crystal & space group & method & theoretical band gap [eV] \\
\hline
SnSi$_5$C$_6$ & Cm & DFT-HSE06 & 1.73 \\